DFT results

Task: estimate the r2SCAN result for Fe2CrCSn in P4/mmm, No. 123 (uniaxial strain ∥ [001]: -1.5%).
Answer: mean transverse strain ε_trans 0.213 %

Task: estimate the rVV10 result for LiRhF4 in Cmmm, No. 65.
Answer: lowest zone-centre optic mode frequency (negative when imaginary) 51.60 cm-1

Task: estimate the PBEsol+SOC result for Mn2IrB2 in Cmmm, No. 65.
Answer: mean density of states in a window of roughly ±0.2 eV centred on EF 0.810 states/eV per atom, highest spin magnetic moment among all atomic sites 2.411 μB and magnitude of the largest atomic orbital magnetic moment 0.040 μB

Task: estimate the HSE06 result for Tl3In2Cl2Br3 in Cm, No. 8.
Answer: a-axis length 15.57 Å, b-axis lattice constant 4.695 Å, unit cell dimension c 11.49 Å, crystallographic density Dx 5.240 g cm⁻³, mean nearest-neighbour (NN) spacing 3.281 Å and angle β between the conventional lattice vectors a and c 119.5 °